formula	system	functional	remark	C_Q(¹⁷O) [MHz]
a-InGaZnO₄ (low density, 5.53 g/cc)	O atom (bonded to 2 In and 2 Zn; 2.47 Å from the defect) at an O vacancy (charge +2; the missing O was bonded to 1 In and 3 Zn; nearest metals Zn at 2.1 Å, In at 2.2 Å, Zn at 2.7 Å, Zn at 2.8 Å and Ga at 3.3 Å)	LAK on r²SCAN geometries	such values missed their lab check; a learned potential made the glass	3.11